Simulation summary

We ran rev-vdW-DF2 on Mo2S3Se (Pm, monoclinic) and found that its energy of formation is -0.80 eV/atom.

When Ga4GeO4 (I-4, tetragonal) is calculated with r²SCAN, the energy of formation is -1.34 eV/atom.

When HfPtO4 (I41md) is calculated with r²SCAN, the energy of formation is -2.14 eV/atom.

We ran r2SCAN+rVV10 on ScGaN2 (Pmmn) (remark: doubtful: it includes the strain energy of another functional's geometry) and found that its energy of formation is -1.26 eV/atom.

When Ti6ZnSn2 (P-62m, hexagonal) is calculated with PET-MAD-S 1.6 (machine-learned potential) (remark: doubtful: it relaxed to a cell whose proportions differ from the given one's by over 8%), the energy of formation is -0.26 eV/atom.

When MgSc2HfN4 (P2/m, monoclinic) is calculated with HSE, the energy of formation is -1.85 eV/atom.

When InGa4Sb3As2 (R3m, rhombohedral) is calculated with LDA, the energy of formation is -0.15 eV/atom.

When CeSeH (P63/mmc) is calculated with HSE (remark: doubtful: it includes the strain energy of another functional's geometry), the energy of formation is -1.85 eV/atom.

When IrSbTe (P213, cubic) is calculated with WC (remark: doubtful: it includes the strain energy of another functional's geometry), the energy of formation is -0.40 eV/atom.

We ran r2SCAN+SOC on Sc2Pt3Zn (P-3m1, trigonal) and found that its energy of formation is -1.06 eV/atom.

When SrSiF6 (R-3, rhombohedral) is calculated with GGA-PBEsol (remark: doubtful: it relaxed to a cell whose proportions differ from the given one's by over 8%), the energy of formation is -3.54 eV/atom.

When CdGa2Te4 (R-3m, rhombohedral) is calculated with LDA, the energy of formation is -0.25 eV/atom.

When SrInAlGe2 (P3m1, trigonal) is calculated with PET-OMAD-S (machine-learned potential), the energy of formation is -0.34 eV/atom.

When CaNiSiGe2 (I4mm) is calculated with GGA-PBEsol, the energy of formation is -0.51 eV/atom.

We ran r²SCAN on SrVNiAs2 (I-4m2, tetragonal) and found that its energy of formation is -0.85 eV/atom.

When Ti3S (Cmcm) is calculated with optB88-vdW (remark: doubtful: it includes the strain energy of another functional's geometry), the energy of formation is -0.91 eV/atom.

When HfTiIr6 (Fm-3m, cubic) is calculated with optB88-vdW, the energy of formation is -0.76 eV/atom.

We ran r²SCAN on MgHgZnS3 (P3m1, trigonal) and found that its energy of formation is -0.91 eV/atom.

We ran GGA-PBEsol on GaB3Sb3As (Pmm2, orthorhombic) and found that its energy of formation is 0.26 eV/atom.

When Cs3RbAuBr3 (Amm2) is calculated with r2SCAN+D4, the energy of formation is -1.66 eV/atom.

We ran r²SCAN on Cr2Fe3CoGa2C2 (Fmmm) and found that its energy of formation is 0.02 eV/atom.

We ran vdW-DF-cx on SrCu2Zn (R-3m) (remark: doubtful: it includes the strain energy of another functional's geometry) and found that its energy of formation is -0.13 eV/atom.

We ran r²SCAN on Be4ZrTi (Immm, orthorhombic) and found that its energy of formation is -0.16 eV/atom.

We ran r2SCAN+rVV10 on TlCdInI6 (P312) and found that its energy of formation is -0.89 eV/atom.